Crystal, Space group, Functional, Volume [Å³/atom]
Y6BiS3, P21/m, DFT (r2SCAN), 26
Sc5SbTe5, C2/m, DFT (r2SCAN), 27